DFT results

Crystal  Symmetry  Functional  Remark  Excess enthalpy over a mechanical mixture of Amm2 Pb3ZnSTe3 and Amm2 Pb3ZnSSe3 [meV atom⁻¹]
Pb3ZnSTe2Se  Pm  LDA (VWN)  doubtful: it includes the strain energy of another functional's geometry  16.29
Pb3ZnSTeSe2  Amm2  DFT (r2SCAN)  doubtful: the cell and its end members may not have kept one structure  29.75